DFT results

[LAK on r²SCAN geometries] amorphous InGaZnO_x (In/Ga/Zn molar ratio 2/1/2), In atom (neighbours O at 2.11, 2.14, 2.25, 2.30 and 2.47 Å; H at 1.84 Å; nearest metal In at 3.15 Å; 1.84 Å from the defect) at an O vacancy with one H 2.1 Å away (charge -1; as H on metal; the missing O was bonded to 3 In and 1 Zn; the metals nearest to the vacant site are Zn at 1.7 Å, In at 1.7 Å, In at 2.1 Å, In at 2.6 Å and Zn at 3.6 Å) (remark: such values missed their lab check, which had only other elements; a learned potential made the glass; it may ionize in a larger cell; metals trap two of the electrons, and in HSE06 such forms are almost never as stable as charge +1): quadrupole coupling C_Q of ¹¹⁵In = -314 MHz, field-gradient asymmetry η = 0.83
[ωB97M-V//ωB97X-D3(BJ)] oxidative addition reaction IrH(CO)3 + Si2H6 → IrH(SiH3)2(CO)3 in the gas phase (remark: this method missed its lab check on transition metals' reaction enthalpies): reaction enthalpy at 298 K = -164.3 kJ/mol, Gibbs energy of reaction at 100 °C and 1 bar = -100.9 kJ/mol, Gibbs energy of reaction at 200 °C and 1 bar = -83.3 kJ/mol, Gibbs energy of reaction at 300 °C and 1 bar = -65.8 kJ/mol, Gibbs energy of reaction at 400 °C and 1 bar = -48.3 kJ/mol
[DFT-r2SCAN] amorphous gallium-zinc oxide (1:1 Ga:Zn), O atom (bonded to 1 Ga and 2 Zn; 3.28 Å from the defect) at an O vacancy holding one H (charge +1; as H on metal; the missing O was bonded to 1 Ga and 3 Zn; nearest metals Zn at 1.7 Å, Zn at 2.0 Å, Ga at 2.1 Å, Zn at 2.9 Å and Ga at 3.4 Å) (remark: such values missed their lab check; a learned potential made the glass): quadrupole coupling C_Q of ¹⁷O = 4.44 MHz, field-gradient asymmetry η = 0.64
[PBEsol on r²SCAN geometries] an extra Ni atom in amorphous sp²-bonded BN, charge +2, Fermi level at mid-gap, mean over cells' lowest sites (remark: not checked against measurements; the glass is a bond-switching model; the glass settled further in some cells): solution energy (against bulk Ni) = 2.63 eV, solution energy (against a free Ni atom) = -2.82 eV
[DFT-r2SCAN] RuSi (Pm-3m), dissolved Pd, rich limits set by the pure elements or spontaneous vacancies, ignoring other compounds (remark: this method missed its lab check; may not be converged with the cell's size; this route is in doubt): equilibrium activation energy of diffusion by Ru vacancies, from its most stable site (Ru-rich) = 4.49 eV, equilibrium activation energy of diffusion by Si vacancies, from its most stable site (Ru-rich) = 4.04 eV, equilibrium activation energy of diffusion by Ru vacancies, from its most stable site (Si-rich) = 4.22 eV, equilibrium activation energy of diffusion by Si vacancies, from its most stable site (Si-rich) = 4.85 eV
[r²SCAN+rVV10 on rescaled rev-vdW-DF2 geometries] migration of the N atom deeper into Ru at its (10-11) surface, initial state: most stable surface site, final state: most stable subsurface site down to 2.15 Å, moving atom: the most weakly adsorbed of 3 N per cell (4.5 nm⁻²), others remain adsorbed (remark: not checked against measurements): overall barrier (without zero-point energy) = 1.82 eV
[DFT-PBEsol] interfacial Pd in the Rh(111)/SiO2(0001) coincidence interface (crystalline SiO2, α-quartz structure, O-terminated), areal solute density 1/0.81 nm⁻², commensurate 13:4 surface cells, θ = 13.9°, ε(SiO2) = -1.5%, -1.5% (remark: the same calculation in r2SCAN missed its lab check; an idealized interface, with no sites tried inside the SiO2; the fracture surfaces are metastable; the bare oxygen-rich face may have a lower form): Rice-Wang change in the work of separation per solute atom (negative if embrittling) (solute on the Rh fracture surface) = -0.64 eV
[DD-r²SCAN] B4 ZnO, substitutional rhenium impurity at the zinc site, minimum-energy configuration at every charge state (remark: not checked against measurements): relaxation volume (charge +3, Fermi level at the valence band top) = 17.2 Å³, relaxation volume (charge +3, Fermi level at the conduction band bottom) = 24.6 Å³, slope of the formation energy with tensile biaxial strain in the (001) plane (charge +3, Fermi level at the valence band top) = -270 meV/%, slope of the formation energy with tensile strain under uniaxial stress along [100] (charge +3, Fermi level at the valence band top) = -74 meV/%
[harmonic transition-state theory on r²SCAN+rVV10//rev-vdW-DF2] dissociation of adsorbed Ru(CO)5 into adsorbed Ru(CO)4 and CO on Al-terminated RuAl(100) with 16.1 preadsorbed H atoms per nm², 1.61 nm² surface supercell (remark: the same calculation in rev-vdW-DF2 missed its lab check on clean surfaces' barriers; any barrier to entering the layer is left out; may be too fast, as any rise to the separated fragments isn't counted): log10 of the reaction probability per collision from the gas (300 °C, if the layer doesn't block it) = 0.0
[RPBE] 4-atom Fe nucleus on a Co(0001) substrate, most stable 3D or vertical isomer: shortest Fe-Fe distance within the cluster = 2.32 Å, shortest distance to a surface Co atom = 2.41 Å, net Bader charge on the cluster = 0.57 e, net Hirshfeld spin moment on the cluster = 12.0 μB, adhesion energy against the free cluster frozen in this shape (positive if bound) = 6.59 eV
[r²SCAN+rVV10] HfO2:(Sc,V) in the polar Pca2₁ phase, on 6.25% and 6.25% of cation sites respectively, zero stress, one Hf28Sc2V2O64 special quasirandom structure (SQS): mean static permittivity (at fixed strain) = 30.1, static permittivity along the long axis a (at fixed strain) = 28.9, static permittivity along b (at fixed strain) = 29.0, static permittivity along the polar axis c (at fixed strain) = 32.4
[r²SCAN on r²SCAN+rVV10 geometries] γ-InSe (R3m) doped with P on 6.25% of the Se sites (1.1×10²¹ cm⁻³), bulk van der Waals crystal, ordered neutral dopants on the site next to 3 In in the layer's lower half along z, lattice fixed at undoped-host r2SCAN+rVV10 values, 3m site, without spin-orbit coupling (remark: not checked against measurements; another form is close in energy, and other methods may prefer it): dopant scattering potential for holes (rms matrix element times cell volume, between states 0.37 Å⁻¹ apart and 0.61 eV from the band edge) = 210 eV Å³